Simulation summary

Crystal & Symmetry & Case & Functional & Theoretical lowest direct bandgap [eV] \\
\hline
Al$_3$As$_5$B$_2$ (11$\bar{2}$0) & No. 160 & thickness t = 3.7 Å & r²SCAN & 1.427 \\